Computed values

formula, system, theory, remark, thin-film resistivity at 295 K (5 nm thick) [μΩ cm], thin-film resistivity at 295 K (10 nm thick) [μΩ cm], thin-film resistivity at 295 K (20 nm thick) [μΩ cm]
ε-Au3In, "upper face (001), I along [100], single grain, diffuse surfaces (p = 0), lattice parameters with a less than b", r2SCAN + a Boltzmann size-effect model, not checked against measurements; its bulk resistivity comes from a calculation that missed its lab check, 16.6, 13.0, 11.0